Calculated properties

We ran a mean-field microkinetic model on rev-vdW-DF2 (worse than guessing on published processes) on thermal ALD of RhSi on Si-terminated MnP-type RhSi(011) (axes b < a < c) from Rh(CH2CHCH2)3, then SiH2I2 (doses: 10 Pa for 2 s then 100 Pa for 10 s, with 5 s purges) (remark: this model missed its lab check; growth from the precursor alone may be false; the precursor already loosens a ligand as it lands; the model has no sink for the precursor's carbon, so any that stays limits growth; rests on which adsorbates are assumed to crowd each other; the precursor may go on decomposing, so the real window may end far lower; the film may be impure; by-products leave only because the model's crowding weakens their binding; the window has gaps; a dose's limit may be the assumed depth at some temperatures; near this end, the deposit may be partly another silicide or the metal) and found that its lowest temperature of the ALD window (scanned from 50 to 400 °C) is 75 °C.
We ran a mean-field microkinetic model on rev-vdW-DF2 (worse than guessing on published processes) on ABC-type thermal ALD of Rh on Rh(111) (A = Rh(CH2CHCH2)(CO)2, B = O2, C = CH3OH) (doses: 10 Pa for 2 s then 100 Pa for 10 s then 100 Pa for 10 s, with 5 s purges) (remark: this model missed its lab check; the model has no sink for the precursor's carbon, so any that stays limits growth; rests on which adsorbates are assumed to crowd each other; the precursor may go on decomposing, so the real window may end far lower; the film may be impure; near this end, the cycles swing, perhaps falsely, and their mean is taken) and found that its lowest temperature of the ALD window (scanned from 50 to 400 °C) is 175 °C.